DFT results

r2SCAN on HSE06 geometries predicts that a substitutional Ag impurity at the Zn site next to a substitutional N impurity at the O site in ZnO (charge +3, spin 1/2, about Cs symmetry, nucleus: Ag with 2 O at 2.00 Å and 1 N at 2.04 Å, part of the defect, 2.04 Å from the atom with the most spin) (remark: transition-metal guests' couplings missed their lab check; the orbital term is left out, and may be large) has an isotropic hyperfine coupling constant of ¹⁰⁷Ag of 13.7 MHz and a silver-107 anisotropic hyperfine interaction parameter b (with A∥ = a + 2b) of 2.54 MHz.